r2SCAN+rVV10 gives a film of Sb₂Te (0001) on PdP₂O₆ (210) (remark: this method failed a lab check: work of separation) an ideal work of separation of 0.83 J m-2.

r2SCAN+rVV10 predicts that W (110) on top of rhombohedral perovskite-structured LaAlO₃ (10−14) (remark: this method failed a lab check: a work of adhesion's change between two substrates) has an ideal work of separation of 1.91 J m-2, a min(W_sep, 2γ_metal) of 1.91 J m-2 and a contact angle of 121 deg.

r2SCAN+rVV10 predicts that R-3 NaBiO3(0001) on I4/mmm Sr3Ti2O7(001) has an ideal work of separation of 0.50 J m-2, a shortest interfacial contact distance of 2.14 angstrom and an interface dipole barrier of -0.88 eV.

r2SCAN+rVV10 gives F-43m CuCl(110) on P-3m1 TiS2(0001) an ideal work of separation of 0.44 J m-2, a shortest interfacial contact distance of 2.20 angstrom and an interface dipole barrier of -1.02 eV.

r2SCAN+rVV10 gives a film of As₂Te₃ (201) on In₂Si₂O₇ (110) an ideal work of separation of 0.39 J m-2, a shortest interfacial contact distance of 2.89 angstrom and an interface dipole barrier of -0.85 eV.

r2SCAN+rVV10 gives a film of MnSb (10-11) on Pt₆Si₅ (001) an ideal work of separation of 2.24 J m-2, a shortest interfacial contact distance of 2.49 angstrom and a contact potential difference (CPD) of -1.61 eV.

r2SCAN+rVV10 predicts that Bi (0001) on top of litharge-structured SnO (001) (remark: this method failed a lab check: a work of adhesion's change between two substrates) has an ideal work of separation of 0.35 J m-2, a min(W_sep, 2γ_metal) of 0.35 J m-2 and a contact angle of 84 deg.

r2SCAN+rVV10 predicts that a film of orthorhombic perovskite BaTiO₃ (010) on LaCrO₃ (100) has an ideal work of separation of 3.32 J m-2, a shortest interfacial contact distance of 1.97 angstrom and an interface dipole barrier of -0.04 eV.